First-principles data

When an O atom (neighbours Ga at 1.87 Å (which has 4 O), Ga at 1.90 Å (4 O), In at 2.23 Å (6 O)) in low-density a-InGaZnO$_{4}$ (ρ = 5.24 g/cm³) (pristine, quenched model 1, 1 eV broadening, energies calibrated against the measured ZnO peak) is calculated with r2SCAN with half a core hole (remark: not checked against measurements; a learned potential made the glass), the peak cross-section of the O K-edge absorption (1st of 3 peaks) is 1.24 Mb, the peak cross-section of the O K-edge absorption (2nd of 3 peaks) is 0.66 Mb and the peak cross-section of the O K-edge absorption (3rd of 3 peaks) is 0.38 Mb.